{"compound": "S vacancy with added N near the interface of amorphous SiO₂ on monolayer MoS₂", "system": "1.5 Å into the monolayer MoS2 from interface 1", "method": "HISS", "remark": "one site in one model; shallow levels aren't counted", "lowest-energy charge state when the Fermi level lies at the monolayer MoS₂ valence-band edge [e]": 0.00, "most stable charge state for EF at the CBM of single-layer MoS₂ [e]": -1}
{"compound": "O vacancy with 2 N in place of 2 O beside it near the interface of amorphous Al2O3 on monolayer MoS2", "system": "1.5 Å into the amorphous Al2O3 from interface 1", "method": "r²SCAN+rVV10", "remark": "one site in one model; shallow levels aren't counted; includes a wider rearrangement of the stack; a more oxidized form may be more stable; its depth differs with its charge", "lowest-energy charge state when the Fermi level lies at the monolayer MoS₂ valence-band edge [e]": 3, "most stable charge state for EF at the CBM of single-layer MoS₂ [e]": 0.00}